Computed values

When Al at the Σ13 (320)[001] symmetric tilt grain boundary in fcc Cu (substituting for Cu, 1.45 solute atoms per nm²) is calculated with r2SCAN + Landauer transport (remark: this method missed its lab check on pure metals' clean boundaries; may not be converged), the excess specific resistance relative to the clean boundary is -0.001 fΩ m², the RA product is 0.117 fΩ m², the average electron reflection coefficient is 12.0 % and the Landauer conductance per unit cross-sectional area is 1.025 ×10¹⁵ S/m². When the Σ3 (111) symmetric tilt grain boundary about the [1-10] axis in CsCl-type RuAl, with Ru substituting for Al (boundary loaded with 3.24 solute atoms per nm²) is calculated with PBEsol + Landauer transport (remark: the same calculation in r2SCAN missed its lab check on pure metals' clean boundaries; may not be converged), the excess specific resistance relative to the clean boundary is -0.29 fΩ m², the RA product is 1.21 fΩ m², the average electron reflection coefficient is 62.6 % and the Landauer conductance per unit cross-sectional area is 0.5176 ×10¹⁵ S/m². We ran LAK + Landauer transport on the H-doped (10-13)[1-210] symmetric tilt grain boundary in hcp Ru (interstitially segregated, 4.5 solute atoms per square nanometre) (remark: the same calculation in r2SCAN missed its lab check on pure metals' clean boundaries; may not be converged) and found that its excess specific resistance relative to the clean boundary is 0.027 fΩ m², its RA product is 0.345 fΩ m², its average electron reflection coefficient is 37.8 % and its Landauer conductance per unit cross-sectional area is 1.096 ×10¹⁵ S/m². When solute chlorine at the asymmetric Σ75 (3 -4 0)/(2 -11 10) interface between two body-centred cubic molybdenum grains misoriented by 52.2° (lowest-energy configuration found, 5.37 solute atoms/nm²) is calculated with LAK + Landauer transport (remark: the same calculation in r2SCAN missed its lab check on pure metals' clean boundaries; the solute changed the boundary's structure; a lower structure may exist; may not be converged), the excess specific resistance relative to the clean boundary is 0.57 fΩ m², the RA product is 1.57 fΩ m², the mean electron reflection probability for incidence from the (3 -4 0) grain is 64.3 %, the mean electron reflection probability for incidence from the (2 -11 10) grain is 63.8 % and the Landauer conductance per unit cross-sectional area is 0.4084 ×10¹⁵ S/m². We ran LAK + Landauer transport on Ru at the Σ5 (210)[001] symmetric tilt grain boundary of Rh (fcc) (on Rh sites, solute coverage 1.24 atoms/nm²) (remark: the same calculation in r2SCAN missed its lab check on pure metals' clean boundaries; may not be converged) and found that its excess specific resistance relative to the clean boundary is 0.026 fΩ m², its RA product is 0.328 fΩ m², its average electron reflection coefficient is 43.7 % and its Landauer conductance per unit cross-sectional area is 1.335 ×10¹⁵ S/m². We ran LAK + Landauer transport on interstitial C at the (101) twin boundary in MnP-type NiSi (1.98 solute atoms per nm²) (remark: the same calculation in r2SCAN missed its lab check on pure metals' clean boundaries; a lower structure may exist; the solute changed the boundary's structure; may not be converged) and found that its excess specific resistance relative to the clean boundary is -0.14 fΩ m², its RA product is 1.62 fΩ m², its average electron reflection coefficient is 50.0 % and its Landauer conductance per unit cross-sectional area is 0.3095 ×10¹⁵ S/m². When a CsCl-type NiAl bicrystal with Ni-for-Al substitution at its Σ5 (310)[001] symmetric tilt boundary (boundary loaded with 3.86 solute atoms per nm²) is calculated with PBEsol + Landauer transport (remark: the same calculation in r2SCAN missed its lab check on pure metals' clean boundaries; may not be converged), the excess specific resistance relative to the clean boundary is 0.037 fΩ m², the RA product is 0.593 fΩ m², the average electron reflection coefficient is 37.4 % and the Landauer conductance per unit cross-sectional area is 0.6300 ×10¹⁵ S/m². When H at the Σ11 (113)[1-10] STGB of Ir (fcc) (interstitially segregated, 8.16 solute atoms per square nanometre) is calculated with PBEsol+SOC + Landauer transport (remark: the same calculation in r2SCAN missed its lab check on pure metals' clean boundaries; may not be converged), the excess specific resistance relative to the clean boundary is 0.029 fΩ m², the RA product is 0.357 fΩ m², the average electron reflection coefficient is 40.9 % and the Landauer conductance per unit cross-sectional area is 1.146 ×10¹⁵ S/m².